Computed values

NiSb on AlP(001) by r²SCAN -> interface energy 1.12 J/m²
VPd2/SiGe (110) Schottky contact by r²SCAN -> interface energy -0.55 J/m²
Au/InP (001) Schottky contact by r²SCAN -> interface energy 0.39 J/m²
ScRu/diamond (110) Schottky contact by r²SCAN -> interface energy 3.30 J/m²
HfIr3/O-terminated diamond (001) Schottky contact by r²SCAN -> interface energy -2.00 J/m²
VPd2/GaSb (110) Schottky contact by r²SCAN -> interface energy -0.22 J/m²
HfW2 on 6H-SiC(000-1) by r²SCAN -> interface energy 0.59 J/m²
Ni3Si/SiGe (110) Schottky contact by r²SCAN -> interface energy 0.96 J/m²